Simulation summary

r2SCAN+rVV10 predicts that Pd2Sr13 in P-1, #2 has a largest atomic moment of 0.05 μB, a magnetisation of 0.02 T and a size of the spin polarisation at Fermi level of 1 %.

r²SCAN gives the (331) surface plane of 3C-SiC in F-43m, #216 (remark: may be polar) a surface energy of 3.73 J/m². In the lab, SiC (phase not stated) shows a mean surface energy of 2.8 J/m² (ceramic).

r2SCAN+rVV10 predicts that the (010) surface plane of CaTa2O7H2 in Amm2, #38 has a surface energy of 0.36 J/m².

HSE06 gives Fe2YGdO6 in Pmc2_1, #26 a formation energy of -2.73 eV per atom.

HSE06 predicts that AlSiNTe2 in P3m1, #156 has a calculated band gap of 1.08 eV.

G0W0 with spin-orbit coupling predicts that Be27PoS26 in R3m has a calculated band gap of 3.34 eV.

r²SCAN predicts that Re3B4 in Cmcm has a bulk modulus of 354 GPa.

r²SCAN predicts that Zn2BiBa3KGe3O14 in P2_1, #4 has a shear modulus of 28 GPa and a Young's modulus of 74 GPa.